Simulation summary

[TPSS] trigonal GaAl2P3 [P31m, #157] (remark: doubtful: it includes the strain energy of another functional's geometry): ΔE_f = -0.57 eV atom⁻¹
[SG4] orthorhombic Hf5SnSe12 [F222, #22]: ΔE_f = -1.07 eV atom⁻¹
[r2SCAN+SOC] rhombohedral LaAgIn2 [R3m, #160]: ΔE_f = -0.41 eV atom⁻¹
[MS2] rhombohedral TiNbC2 [R3m, #160] (remark: doubtful: it includes the strain energy of another functional's geometry): ΔE_f = -0.55 eV atom⁻¹
[r²SCAN] Zn3STe2 [C222]: ΔE_f = -0.48 eV atom⁻¹
[r²SCAN] orthorhombic Li2CdSnTe2Se2 [Fmm2, #42]: ΔE_f = -0.79 eV atom⁻¹
[r²SCAN] tetragonal Sn2MnO4 [P4_2/mbc, #135] (remark: not the ground state): ΔE_f = -1.65 eV atom⁻¹
[HSE06] cubic ZrAuZn2 [Fm-3m, #225]: ΔE_f = -0.31 eV atom⁻¹
[r²SCAN] Y3Au2Ag [P4/mmm]: ΔE_f = -0.74 eV atom⁻¹
[r²SCAN] tetragonal Ti4W [I4/m, #87]: ΔE_f = 0.04 eV atom⁻¹
[optB88-vdW] monoclinic ScYAl2N4 [P2/m, #10] (remark: doubtful: it includes the strain energy of another functional's geometry): ΔE_f = -1.81 eV atom⁻¹
[LDA] tetragonal ordered CaS0.8Se0.2 [I4/mmm, #139]: ΔE_f = -2.30 eV atom⁻¹
[r²SCAN] tetragonal BeSnSb2 [I-42d, #122]: ΔE_f = -0.04 eV atom⁻¹
[PBEsol] monoclinic Mg4ZnCdO6 [C2/m, #12]: ΔE_f = -2.21 eV atom⁻¹
[PET-OMAD-S (machine-learned potential)] tetragonal ScHf2Rh3 [P4/mmm, #123] (remark: doubtful: it relaxed to a cell whose proportions differ from the given one's by over 8%): ΔE_f = -0.91 eV atom⁻¹
[r²SCAN] orthorhombic Fe3RuGa12 [Amm2, #38]: ΔE_f = -0.17 eV atom⁻¹
[HSE06] Al2Ga4PAs5 [Pmm2]: ΔE_f = -0.52 eV atom⁻¹
[PBEsol] Zr6Cr3NiIr2 [Cmmm]: ΔE_f = -0.29 eV atom⁻¹
[SCAN+rVV10] monoclinic CdMgSSe [Pm, #6]: ΔE_f = -1.14 eV atom⁻¹
[SCAN+rVV10] cubic YAg4Ga [F-43m, #216]: ΔE_f = -0.19 eV atom⁻¹
[PET-OMat-S (machine-learned potential)] hexagonal ordered Ba0.5Sr0.5Cu2 [P6/mmm, #191]: ΔE_f = -0.05 eV atom⁻¹
[r2SCAN+D3(BJ)-ATM] tetragonal Cd4ZnS4Te [I-4m2, #119]: ΔE_f = -0.78 eV atom⁻¹
[HSE06] tetragonal SnHg2ZnTe4 [P-4m2, #115]: ΔE_f = -0.25 eV atom⁻¹
[r²SCAN] orthorhombic ordered Hf1.75Ti0.25N [Imm2, #44]: ΔE_f = -1.35 eV atom⁻¹
[HSE06] monoclinic K2Cd2OSe2 [C2/m, #12]: ΔE_f = -1.08 eV atom⁻¹
[AM05] cubic AuCu7 [Fm-3m, #225]: ΔE_f = 0.00 eV atom⁻¹
[HSE06] orthorhombic Al5Sb3O3 [Pmm2, #25]: ΔE_f = -1.17 eV atom⁻¹
[PBEsol] tetragonal Ca2SnGeAs4 [I-4, #82]: ΔE_f = -0.46 eV atom⁻¹
[TPSS] rhombohedral Mg3ZnSTe3 [R3m, #160] (remark: doubtful: it includes the strain energy of another functional's geometry): ΔE_f = -0.88 eV atom⁻¹
[PBEsol] rhombohedral LaCu2Si [R-3m, #166]: ΔE_f = -0.42 eV atom⁻¹
[r2SCAN+D3(BJ)] Sr2K3TlO4 [Cm]: ΔE_f = -1.90 eV atom⁻¹
[r2SCAN-L] tetragonal Mg3Sc2Fe [P4/mmm, #123]: ΔE_f = -0.08 eV atom⁻¹